Simulation summary

Task: estimate the PBEsol result for Sc2Pt8As (scandium platinum arsenide) (space group P4/mmm, tetragonal).
Answer: energy of formation -0.9 eV/atom

Task: estimate the r2SCAN result for CuAl2NSe2 (space group I-4m2).
Answer: energy of formation -0.8 eV/atom

Task: estimate the r2SCAN result for MgCd2SSe2 (space group Cm, monoclinic).
Answer: energy of formation -1.0 eV/atom

Q: What does BLYP give for intermetallic Zr2Ta2NbNi (space group C2/m, monoclinic) (remark: doubtful: it includes the strain energy of another functional's geometry)?
A: The energy of formation is -0.1 eV/atom.

Q: What does MACE-MPA-0 (machine-learned potential) give for Ta4CrFe3 (space group I4/mmm)?
A: The energy of formation is -0.2 eV/atom.

Q: What does r2SCAN+D3(BJ)-ATM give for La3NbO7 (space group Pnma)?
A: The energy of formation is -3.6 eV/atom.

Task: estimate the RPA@r2SCAN result for Li2CuCl3 (lithium copper chloride) (space group I4/mmm, tetragonal).
Answer: energy of formation -1.6 eV/atom

Task: estimate the PBEsol result for Pt3AuSb8 (platinum gold antimonide) (space group R-3, rhombohedral).
Answer: energy of formation -0.4 eV/atom

Q: What does r2SCAN give for Ba2Ag2ZnO2S2 (space group I4/mmm, tetragonal)?
A: The energy of formation is -1.6 eV/atom.

Q: What does SCAN+rVV10 give for intermetallic Ag7Tl (space group Fm-3m, cubic)?
A: The energy of formation is 0.1 eV/atom.

Q: What does rev-vdW-DF2 give for Pd2SiS6 (space group C2/m, monoclinic)?
A: The energy of formation is -0.5 eV/atom.

Task: estimate the PET-OMat-S (machine-learned potential) result for intermetallic CuAg3Au3In5 (space group P3m1, trigonal).
Answer: energy of formation 0.0 eV/atom

Q: What does r2SCAN give for CoMn2TiO6 (space group R3)?
A: The energy of formation is -2.3 eV/atom.

Q: What does PET-MAD-S 1.6 (machine-learned potential) give for intermetallic Y2Pt (space group Pnma, orthorhombic)?
A: The energy of formation is -1.0 eV/atom.

Task: estimate the SevenNet-0 (machine-learned potential) result for TaNb4TiC3 (space group Cm).
Answer: energy of formation -0.6 eV/atom

Q: What does LDA give for intermetallic HfRhPdZn (space group I-4m2, tetragonal) (remark: doubtful: it includes the strain energy of another functional's geometry)?
A: The energy of formation is -0.8 eV/atom.

Q: What does BLYP give for Ca2ZnS3 (calcium zinc sulfide) (space group P-3m1, trigonal)?
A: The energy of formation is -1.6 eV/atom.

Q: What does TM give for NbMo2Se4Te2 (space group P3m1, trigonal) (remark: doubtful: it includes the strain energy of another functional's geometry)?
A: The energy of formation is -0.6 eV/atom.

Q: What does LDA give for In2AlN2As (space group P3m1, trigonal)?
A: The energy of formation is -0.3 eV/atom.

Task: estimate the MS-PBEl result for ScAgTe2 (space group P3m1).
Answer: energy of formation -0.8 eV/atom

Task: estimate the r2SCAN result for intermetallic Co3Ru4Cu5 (space group P3m1, trigonal).
Answer: energy of formation 0.2 eV/atom

Q: What does PBEsol give for Ba2OHI (space group P-1, triclinic) (P-1 ordered phase, 57% dissimilar pairs) (remark: doubtful: it relaxed to a cell whose proportions differ from the given one's by over 8%)?
A: The energy of formation is -1.9 eV/atom.

Task: estimate the SevenNet-l3i5 (machine-learned potential) result for Hf3Co2Ni2Si5 (hafnium cobalt nickel silicide) (space group Pmm2, orthorhombic).
Answer: energy of formation -0.6 eV/atom

Task: estimate the BEEF-vdW result for intermetallic AgAuBi8 (space group C222, orthorhombic).
Answer: energy of formation 0.1 eV/atom

Q: What does r2SCAN give for BeHg4Te5 (space group I-4)?
A: The energy of formation is -0.2 eV/atom.

Task: estimate the PBEsol result for V6RuCo (space group Pm-3).
Answer: energy of formation -0.2 eV/atom

Task: estimate the WC result for CuBSeS (space group P-4, tetragonal) (remark: doubtful: it includes the strain energy of another functional's geometry).
Answer: energy of formation -0.3 eV/atom

Task: estimate the MACE-MPA-0 (machine-learned potential) result for In4SeS (space group R-3m, rhombohedral).
Answer: energy of formation -0.3 eV/atom

Task: estimate the MACE-MPA-0 (machine-learned potential) result for Ti2Ni2In (space group P4/mbm).
Answer: energy of formation -0.4 eV/atom

Q: What does PBEsol give for intermetallic Pd4Ni (space group R-3m, rhombohedral) (FM ordering)?
A: The energy of formation is 0.0 eV/atom.

Q: What does PET-OMat-S (machine-learned potential) give for intermetallic Ag7Au2 (space group I4/mmm, tetragonal)?
A: The energy of formation is 0.0 eV/atom.

Task: estimate the r2SCAN+D3(BJ) result for C5H3Cl2HgI2P (space group C2/c).
Answer: energy of formation -0.1 eV/atom